First-principles data

| formula | theory | result |
|---|---|---|
| ScPt(110)/HfRu(110) | r2SCAN+rVV10 | work of separation 4.04 J/m²; shortest distance across 2.76 Å; contact potential -0.79 eV |
| Sr3As4(110) with a RuP2(101) overlayer | r2SCAN+rVV10 with HSE06 band edges | valence offset (film less substrate) -0.23 eV; conduction offset (film less substrate) -0.31 eV |